Calculated properties

- In3S4 (space group I41/amd), Fe substituting for In (4-fold site), 1 in 12: DFT-PBEsol substitution energy 0.07 eV
- CoTe (space group No. 129), iron on the cobalt site (Fe_Co), substitution level 1/16: rVV10 substitution energy 0.06 eV
- MoTa4Se10 (space group No. 8), antimony on the tantalum site (Sb_Ta) (site 3 of 4), substitution level 1/12: rVV10 substitution energy 3.32 eV
- Mn5Si3-type Y5Si3, hafnium on the yttrium site (Hf_Y) (8-fold site), substitution level 1/20: DFT-r2SCAN substitution energy 0.59 eV
- open-framework Si (Si24), substitutional chlorine (Cl_Si) (site 1 of 3), substitution level 1/60: r2SCAN+rVV10 substitution energy 1.89 eV
- TlTi2C MAX phase, boron on the carbon site (B_C), substitution level 1/8: DFT-HSE06 (remark: doubtful: it includes the strain energy of another functional's geometry) substitution energy 1.19 eV
- 2H-NiBaO3 (space group No. 194), lutetium on the barium site (Lu_Ba), substitution level 1/6: DFT-HSE06 substitution energy -1.28 eV
- Lu2SiO5 (space group P21/c), H substituting for O (site 2 of 5), 1 in 20: DFT-PBEsol substitution energy 6.57 eV
- NbSn3S8, Zr substituting for Nb in a sheet, 1 in 4: rev-vdW-DF2 (remark: doubtful: it includes the strain energy of another functional's geometry) substitution energy -1.80 eV
- SnAg6Sb (space group No. 123), cadmium on the tin site (Cd_Sn), substitution level 1/4: DFT-PBEsol (remark: doubtful) substitution energy 0.03 eV
- BaPd2Sb2 (space group P4/nmm), As substituting for Sb (4-fold site), 1 in 12: PET-OMat-S (machine-learned potential) substitution energy 0.09 eV
- PtTiS2Se2 (space group No. 6), antimony on the selenium site (Sb_Se) (next to 1 Pt and 2 Ti), substitution level 1/8: optB88-vdW (remark: doubtful: it includes the strain energy of another functional's geometry) substitution energy 1.10 eV